C15H13N3O3 (space group P-1)
functional: r2SCAN+rVV10
electrons per atom (filled shells, C 2p): 2.8
band centre from the valence band top (filled shells, C 2p): -5.06 eV
electrons per atom (filled shells, H 1s): 0.7
band centre from the valence band top (filled shells, H 1s): -5.83 eV
electrons per atom (filled shells, O 2p): 4.3
band centre from the valence band top (filled shells, O 2p): -4.19 eV

Ge2O12Y5 (space group No. 12)
functional: r2SCAN
electrons per atom (filled shells, O 2p): 4.9
band centre from the Fermi level (filled shells, O 2p): -1.75 eV

RbAg5S3 (space group P-62c)
functional: r2SCAN
electrons per atom (filled shells, Rb 4p): 6.0
band centre from the valence band top (filled shells, Rb 4p): -10.76 eV
electrons per atom (filled shells, Ag 4d): 9.8
band centre from the valence band top (filled shells, Ag 4d): -3.78 eV
electrons per atom (filled shells, S 3p): 5.0
band centre from the valence band top (filled shells, S 3p): -2.79 eV

Ge3In6Ni5Y7 (space group No. 174)
functional: r2SCAN
electrons per atom (filled shells, Y 4d): 2.1
band centre from the Fermi level (filled shells, Y 4d): -2.19 eV
electrons per atom (filled shells, Ni 3d): 8.9
band centre from the Fermi level (filled shells, Ni 3d): -1.78 eV
electrons per atom (filled shells, In 5s): 1.1
band centre from the Fermi level (filled shells, In 5s): -5.84 eV

Mg3NiSi3 (space group No. 12)
functional: r2SCAN
electrons per atom (filled shells, Ni 3d): 9.0
band centre from the Fermi level (filled shells, Ni 3d): -2.54 eV
electrons per atom (filled shells, Si 3p): 3.6
band centre from the Fermi level (filled shells, Si 3p): -3.70 eV

La2O12Ra4RuSb (space group No. 166)
functional: r2SCAN
electrons per atom (filled shells, Sb 5s): 0.7
band centre from the valence band top (filled shells, Sb 5s): -7.49 eV
electrons per atom (filled shells, Sb 5p): 1.1
band centre from the valence band top (filled shells, Sb 5p): -4.35 eV
electrons per atom (filled shells, O 2p): 5.0
band centre from the valence band top (filled shells, O 2p): -2.15 eV

BaCa2F7 (space group No. 12)
functional: r2SCAN
electrons per atom (filled shells, Ba 5p): 5.9
band centre from the valence band top (filled shells, Ba 5p): -8.24 eV
electrons per atom (filled shells, F 2p): 5.7
band centre from the valence band top (filled shells, F 2p): -1.32 eV

RbNbBr6 (space group F-43m)
functional: r2SCAN+rVV10
electrons per atom (filled shells, Rb 4p): 6.0
band centre from the valence band top (filled shells, Rb 4p): -9.52 eV
electrons per atom (filled shells, Nb 4d): 3.6
electrons per atom (filled shells, Br 4p): 5.3
band centre from the valence band top (filled shells, Br 4p): -1.68 eV

As4Sn2Sr3 (space group No. 15)
functional: r2SCAN+rVV10
electrons per atom (filled shells, Sn 5s): 1.3
band centre from the valence band top (filled shells, Sn 5s): -8.00 eV
electrons per atom (filled shells, Sn 5p): 2.5
electrons per atom (filled shells, As 4s): 1.7
band centre from the valence band top (filled shells, As 4s): -10.15 eV
electrons per atom (filled shells, As 4p): 4.3

BaCuSTe2Y (space group No. 63)
functional: r2SCAN+rVV10
electrons per atom (filled shells, Ba 5p): 6.0
band centre from the valence band top (filled shells, Ba 5p): -13.37 eV
electrons per atom (filled shells, Y 4d): 2.0
electrons per atom (filled shells, Cu 3d): 9.8
band centre from the valence band top (filled shells, Cu 3d): -2.05 eV
electrons per atom (filled shells, Te 5s): 1.8

LaMgTe3Tl (space group No. 63)
functional: r2SCAN+rVV10
electrons per atom (filled shells, Tl 6s): 2.0
band centre from the valence band top (filled shells, Tl 6s): -4.62 eV
electrons per atom (filled shells, Tl 6p): 1.0
electrons per atom (filled shells, La 5d): 1.9
electrons per atom (filled shells, La 4f): 0.2
band centre from the valence band top (filled shells, La 4f): -0.93 eV

Cl6NaRbZr (space group No. 163)
functional: r2SCAN+rVV10
electrons per atom (filled shells, Rb 4p): 6.0
band centre from the valence band top (filled shells, Rb 4p): -8.07 eV
electrons per atom (filled shells, Zr 4d): 2.3
electrons per atom (filled shells, Cl 3p): 5.5
band centre from the valence band top (filled shells, Cl 3p): -1.03 eV

RhSn4Y2 (space group No. 38)
functional: r2SCAN
electrons per atom (filled shells, Sn 5p): 2.7
band centre from the Fermi level (filled shells, Sn 5p): -2.97 eV

YMn6Al6 (space group Imm2)
functional: r2SCAN
electrons per atom (filled shells, Y 4d): 2.4
band centre from the Fermi level (filled shells, Y 4d): -2.34 eV
electrons per atom (filled shells, Mn 3d): 5.7
band centre from the Fermi level (filled shells, Mn 3d): -2.79 eV
electrons per atom (filled shells, Al 3p): 2.4
band centre from the Fermi level (filled shells, Al 3p): -3.27 eV

NbRuTa2 (space group No. 225)
functional: r2SCAN
electrons per atom (filled shells, Ta 5d): 3.8
band centre from the Fermi level (filled shells, Ta 5d): -2.33 eV
electrons per atom (filled shells, Nb 4d): 4.5
band centre from the Fermi level (filled shells, Nb 4d): -1.90 eV
electrons per atom (filled shells, Ru 4d): 7.2
band centre from the Fermi level (filled shells, Ru 4d): -2.95 eV

Fe2O11V3Zn (space group No. 2)
functional: r2SCAN+U
electrons per atom (filled shells, O 2p): 4.9
band centre from the valence band top (filled shells, O 2p): -4.17 eV

ordered Hf0.5Zr0.5 (space group No. 51)
functional: r2SCAN
electrons per atom (filled shells, Hf 5d): 3.0
band centre from the Fermi level (filled shells, Hf 5d): -1.67 eV
electrons per atom (filled shells, Zr 4d): 3.1
band centre from the Fermi level (filled shells, Zr 4d): -1.66 eV

Au5Ga3Sr2 (space group No. 72)
functional: r2SCAN
electrons per atom (filled shells, Au 5d): 9.7
band centre from the Fermi level (filled shells, Au 5d): -4.88 eV
electrons per atom (filled shells, Ga 4s): 1.5
band centre from the Fermi level (filled shells, Ga 4s): -6.49 eV
electrons per atom (filled shells, Ga 4p): 2.6
band centre from the Fermi level (filled shells, Ga 4p): -3.20 eV

Ag2AuGaZn (space group No. 11)
functional: r2SCAN
electrons per atom (filled shells, Ag 4d): 9.8
band centre from the Fermi level (filled shells, Ag 4d): -5.20 eV
electrons per atom (filled shells, Au 5d): 9.7
band centre from the Fermi level (filled shells, Au 5d): -5.07 eV
electrons per atom (filled shells, Zn 3d): 10
band centre from the Fermi level (filled shells, Zn 3d): -7.82 eV

AgPtSc2 (space group No. 123)
functional: r2SCAN
electrons per atom (filled shells, Sc 3d): 1.8
band centre from the Fermi level (filled shells, Sc 3d): -2.43 eV
electrons per atom (filled shells, Pt 5d): 9.0
band centre from the Fermi level (filled shells, Pt 5d): -3.88 eV
electrons per atom (filled shells, Ag 4d): 9.7
band centre from the Fermi level (filled shells, Ag 4d): -5.30 eV

ordered Mg0.5Zn0.5SO4 (space group No. 14)
functional: r2SCAN
electrons per atom (filled shells, Zn 3d): 10
band centre from the valence band top (filled shells, Zn 3d): -4.08 eV
electrons per atom (filled shells, S 3p): 1.2
band centre from the valence band top (filled shells, S 3p): -6.25 eV
electrons per atom (filled shells, O 2p): 5.0
band centre from the valence band top (filled shells, O 2p): -3.01 eV

AsAuC2Nb4 (space group No. 187)
functional: r2SCAN
electrons per atom (filled shells, As 4s): 1.5
band centre from the Fermi level (filled shells, As 4s): -11.89 eV
electrons per atom (filled shells, As 4p): 3.6
band centre from the Fermi level (filled shells, As 4p): -3.98 eV

Cu5Sc12Sn (space group No. 71)
functional: r2SCAN
electrons per atom (filled shells, Sn 5p): 3.6
band centre from the Fermi level (filled shells, Sn 5p): -2.58 eV

AlO4V (space group No. 2)
functional: r2SCAN
electrons per atom (filled shells, Al 3p): 0.6
band centre from the valence band top (filled shells, Al 3p): -3.94 eV
electrons per atom (filled shells, V 3d): 2.9
band centre from the valence band top (filled shells, V 3d): -3.27 eV
electrons per atom (filled shells, O 2p): 4.9
band centre from the valence band top (filled shells, O 2p): -2.43 eV

LaRuSn (space group No. 62)
functional: r2SCAN
electrons per atom (filled shells, La 5d): 2.3
band centre from the Fermi level (filled shells, La 5d): -2.21 eV
electrons per atom (filled shells, La 4f): 0.3
band centre from the Fermi level (filled shells, La 4f): -1.53 eV
electrons per atom (filled shells, Ru 4d): 7.5
band centre from the Fermi level (filled shells, Ru 4d): -1.79 eV

Co3O8Zn2 (space group No. 186)
functional: r2SCAN+U
electrons per atom (filled shells, Zn 3d): 9.9
band centre from the valence band top (filled shells, Zn 3d): -4.39 eV
electrons per atom (filled shells, Co 3d): 6.9
band centre from the valence band top (filled shells, Co 3d): -3.23 eV
electrons per atom (filled shells, O 2p): 5.0
band centre from the valence band top (filled shells, O 2p): -3.18 eV

Sc3InS (space group Pnma)
functional: r2SCAN
electrons per atom (filled shells, Sc 3d): 1.9
band centre from the Fermi level (filled shells, Sc 3d): -1.91 eV
electrons per atom (filled shells, In 5s): 1.3
band centre from the Fermi level (filled shells, In 5s): -5.82 eV
electrons per atom (filled shells, In 5p): 2.8
band centre from the Fermi level (filled shells, In 5p): -1.85 eV

F8Rb3TlZn2 (space group No. 164)
functional: r2SCAN
electrons per atom (filled shells, Zn 3d): 9.9
band centre from the valence band top (filled shells, Zn 3d): -3.92 eV
electrons per atom (filled shells, F 2p): 5.8
band centre from the valence band top (filled shells, F 2p): -2.93 eV

B2FeRhRu4Ti2 (space group No. 10)
functional: r2SCAN
electrons per atom (filled shells, Rh 4d): 8.2
band centre from the Fermi level (filled shells, Rh 4d): -3.24 eV
electrons per atom (filled shells, B 2p): 2.5
band centre from the Fermi level (filled shells, B 2p): -4.41 eV

Bi2GeNiO6 (space group No. 146)
functional: r2SCAN+U
electrons per atom (filled shells, Bi 6s): 1.8
band centre from the valence band top (filled shells, Bi 6s): -8.36 eV
electrons per atom (filled shells, Bi 6p): 1.3
band centre from the valence band top (filled shells, Bi 6p): -3.70 eV
electrons per atom (filled shells, Ni 3d): 8.2
band centre from the valence band top (filled shells, Ni 3d): -2.80 eV

KNa2ZrF8 (space group P2/m)
functional: r2SCAN
electrons per atom (filled shells, K 3p): 6.0
band centre from the valence band top (filled shells, K 3p): -8.94 eV
electrons per atom (filled shells, Zr 4d): 1.5
band centre from the valence band top (filled shells, Zr 4d): -2.16 eV
electrons per atom (filled shells, F 2p): 5.6
band centre from the valence band top (filled shells, F 2p): -1.02 eV

AlNOZn (space group No. 29)
functional: r2SCAN
electrons per atom (filled shells, N 2p): 4.8
band centre from the valence band top (filled shells, N 2p): -2.68 eV